crystal	symmetry	case	theory	remark	result
ZnSn2Bi	R3m	(11-20) surface, 4.4 Å film	r2SCAN	doubtful	density of states within about 0.2 eV of the Fermi level 0.172 states/eV per atom
RuLa₄Mg	F4̄3m	-	LDA	doubtful: it includes the strain energy of another functional's geometry	formation energy -0.1 eV/atom